{"formula": "Co2PtCu2", "sg": "Cmmm", "xc": "r²SCAN", "bulk modulus [GPa]": 201}
{"formula": "HfTi5C6 (hafnium titanium carbide)", "sg": "C2/m, monoclinic", "xc": "r²SCAN", "shear modulus of elasticity [GPa]": 189, "Young's modulus (Y) [GPa]": 456}
{"formula": "V-Mn compound V3Mn", "sg": "R-3m, rhombohedral", "xc": "r²SCAN", "maximum local magnetic moment [μ_B]": 2.24, "saturation magnetisation μ_0M_s [T]": 0.00, "absolute value of the spin polarization at E_F [%]": 0.00}
{"formula": "YSi2N3", "sg": "Pba2, orthorhombic", "xc": "r²SCAN", "density [g/cm3]": 4.04, "decomposition energy (negative if stable) [meV/atom]": 175, "cohesive energy per atom [eV atom⁻¹]": 5.92}